Task: estimate the PET-OMat-S (machine-learned potential) result for PrPtPdMg (space group P63mc).
Answer: elastic stiffness c44 36.06 GPa, Poisson's ratio (Hill) 0.329, polycrystalline longitudinal sound velocity 3.803 km/s, polycrystalline transverse sound velocity 1.922 km/s and Debye temperature from elastic constants 231.4 K

Task: estimate the PBEsol result for NaIn2Br3 (space group Immm).
Answer: effective mass of electrons 0.39 m_e

Q: What does r²SCAN give for Zr₂ScFe₂Cu (space group I4mm)?
A: The calculated energy band gap is 0.00 eV.

Task: estimate the vdW-DF2 result for AlGaS₂ (space group Cm) (on the lattice of AlGaSe2).
Answer: effective mass of electrons 0.24 m_e

Q: What does GFN1-xTB (tight binding) give for Nb₇Cu (space group I4/mmm)?
A: The incompressibility is 97 GPa.

Q: What does WC give for NaBe₄As₃ (space group P4/mmm) (remark: doubtful: the gap is so narrow that the bands may be crossed or inverted)?
A: The calculated energy band gap is 0.11 eV.

Q: What does PBEsol give for Fe₂B (space group I4/mcm) (-2.4% biaxial strain in the (001) plane)?
A: The length of lattice vector a is 4.868 Å, the lattice parameter c is 4.230 Å, the crystal density is 8.117 g cm⁻³, the mean nearest-neighbor separation is 2.102 Å, the minimum distance from B to its nearest neighbors is 2.102 Å and the maximum distance from B to its first-shell neighbors is 2.115 Å.
In experiments on unstrained Fe2B (I4/mcm), the density is 7.3 g/cm³ (298 K). In experiments on unstrained Fe2B (tetragonal, I4/mcm), a = 5.078, c = 4.249 Å.

Q: What does optB88-vdW give for RbAuCl₄ (space group P2₁/c) (on the lattice of KAuCl4)?
A: The effective mass of electrons is 0.77 m_e.

Q: What does r²SCAN give for AcCd₂BiO₆ (space group R3) (-1.2% biaxial strain in the (0001) plane)?
A: The volume per atom is 15.2 Å³ per atom.

Q: What does r²SCAN give for BeHg2Se2Te (space group P3m1)?
A: The elastic stiffness c44 is 16.64 GPa, the Poisson's ratio (Hill) is 0.338, the polycrystalline longitudinal sound velocity is 3.293 km/s, the polycrystalline transverse sound velocity is 1.628 km/s and the Debye temperature from elastic constants is 181.1 K.

Q: What does MACE-MPA-0 (machine-learned potential) give for CdHg₃MgSe₅ (space group C222)?
A: The polycrystalline transverse sound velocity is 1.468 km/s and the Debye temperature from elastic constants is 157.8 K.

Q: What does LDA give for GeTe₂ (space group P6₃mc)?
A: The calculated energy band gap is 0.00 eV.
In the lab, GeTe2 (amorphous) shows an optical gap of 0.85 eV (film, as-deposited, 100 nm thick, Tauc plot).

Task: estimate the PBEsol result for CaPb₂Hf₃O₉ (space group Cmmm) (at 4.5 GPa) (remark: doubtful).
Answer: hole effective mass mh* harmonically averaged over directions 1.625 m_e

Q: What does PBEsol give for MgPb3Se4 (space group P-43m)?
A: The hole effective mass mh* harmonically averaged over directions is 0.507 m_e.

Q: What does EAM (force field) give for Fe5Co4Pt (space group P4/mmm) (+3.6% uniaxial strain along [001], other dimensions held) (remark: doubtful: it relaxed to a cell whose proportions differ from the given one's by over 8%)?
A: The strain energy is 10.35 meV per atom and the uniaxial stress σ (positive in tension) is 7.720 GPa.

Task: estimate the MS-PBEl result for MgTi₃C (space group Pm3̄m).
Answer: volume per atom 15.5 Å³ per atom

Task: estimate the PBEsol result for AgCNTe (space group Pnnm).
Answer: calculated minimum vertical band gap 1.659 eV

Q: What does PBEsol give for WNi₇ (space group Fm3̄m)?
A: The density of states N(E) averaged over approximately EF ± 0.2 eV is 1.055 states/eV per atom, the degree of spin polarisation around EF is -28.29 % and the largest local magnetic moment (spin contribution) is 0.591 Bohr magnetons.

Task: estimate the PBEsol+D3(BJ) result for C₂₆H₁₂Se₈ (space group P1̄).
Answer: calculated minimum vertical band gap 1.617 eV

Task: estimate the AM05 result for Sc₂CuIn₃ (space group P3m1).
Answer: volume per atom 20.7 Å³ per atom

Q: What does r²SCAN give for Sr₂Ca₂Sb₂S (space group I4/mmm) (+6.75% shear strain between [001] and [110])?
A: The effective mass of electrons is 0.29 m_e.

Q: What does PET-OMAD-S (machine-learned potential) give for Na₂SiAsP (space group Ima2)?
A: The volume per atom is 22.7 Å³ per atom.

Task: estimate the r2SCAN+D3(BJ) result for C14H20CuF12N2O2 (space group P2/c) (at 1.5 GPa) (remark: without LO-TO splitting).
Answer: highest optical phonon frequency at Γ 3478 cm-1

Q: What does LDA give for Mg3Cu2Zn (space group Cmmm)?
A: The calculated energy band gap is 0.00 eV.

Task: estimate the PBEsol result for Al₅Te₆ (space group C2/m) (on the lattice of In5Te6).
Answer: mean nearest-neighbor separation 2.851 Å and average Al-site bond length (6 nearest neighbors) 2.989 Å

Q: What does LDA give for RuAgCo (space group P3m1)?
A: The density of states N(E) averaged over approximately EF ± 0.2 eV is 1.009 states/eV per atom, the degree of spin polarisation around EF is -29.66 % and the largest local magnetic moment (spin contribution) is 1.692 Bohr magnetons.

Task: estimate the PBEsol result for Ru2CoPt4Cu (space group P4/mmm) (-0.5% biaxial strain in the (001) plane) (remark: doubtful).
Answer: magnetocrystalline anisotropy per atom (positive favours an easy axis over an easy plane) -0.190 meV per atom

Task: estimate the WC result for Zr₃GeO₈ (space group I4̄2m) (at 4.5 GPa).
Answer: effective mass of electrons 1.22 m_e

Task: estimate the r²SCAN result for BaPt3Cu2 (space group P6/mmm) (+2.4% uniaxial strain along [0001]).
Answer: density of states N(E) averaged over approximately EF ± 0.2 eV 0.368 states/eV per atom, strain energy 5.314 meV per atom and uniaxial stress σ (positive in tension) 4.296 GPa

Task: estimate the r²SCAN result for Au3Ni4 (space group C2/m).
Answer: E_f 0.12 eV/atom

Task: estimate the MACE-MPA-0 (machine-learned potential) result for Pd₁₂Ag₃Sn (space group P4/mmm).
Answer: lowest zone-centre optic mode frequency (negative when imaginary) 49.38 cm-1

Task: estimate the TASK result for YMn₂C₂ (space group I4/mmm) (spins alternating (100) planes).
Answer: magnetic moment 0.00 μB/atom